Within LDA, PtPd2In [P4/mmm, tetragonal] is found to have a ΔH_f of -0.43 eV atom⁻¹.

Within PBE0, ZnSiN2 [R3m] (at 10 GPa) is found to have a computed energy band gap of 2.89 eV.

MgSc3Co2 [P4/mmm, tetragonal] was studied in HSE06, where its magnetic moment per atom equals 0.19 μB per atom.

Within B3PW91, Na3CrH6 [R-3] is found to have a V/N of 11.5 Å3/atom.